We ran DFT (r2SCAN) on C6 Mo3 Si2 Ti1 (P3m1) and found that its lattice constant a is 3.161 Å, its lattice constant c is 16.66 Å, its density is 5.343 g/cm³ and its mean distance to the nearest neighbour is 1.954 Å.

We ran vdW-DF3-opt1 on Co1 Ru4 Ta2 W1 (C2/m) and found that its volume is 14.4 Å³/atom.